Computed values

| Crystal | Symmetry | Theory | Remark | Result |
|---|---|---|---|---|
| (201)-oriented perovskite CaNbO<sub>3</sub> surface | - | r²SCAN | perhaps lowered by a distortion | surface energy 1.29 J/m2 |
| Mg<sub>3</sub>HfO<sub>5</sub> | C2/m, monoclinic | r²SCAN | - | volume 11.1 Å³/atom |
| CaScGaH2 | I4mm | r²SCAN | - | shear modulus 47 GPa; Young's modulus 113 GPa |
| NaCaSb | Pnma, orthorhombic | r²SCAN | - | relative energy of the ZrBeSi-type form 17 meV per atom |
| Nb<sub>2</sub>MoO<sub>7</sub> | C2/m, monoclinic | r2SCAN+rVV10 | the magnetic order is undecided | magnetic moment 0.06 μB/atom |
| (201)-oriented L10 iron palladium surface | - | r²SCAN | - | surface energy 1.92 J/m2 |
| (001)-oriented TlAg<sub>2</sub>AsS<sub>4</sub> surface | I-42m, tetragonal | r²SCAN | - | surface energy 0.20 J/m2 |
| TiV<sub>2</sub>O<sub>4</sub> | Pnma, orthorhombic | r2SCAN+U | - | bulk modulus 119 GPa |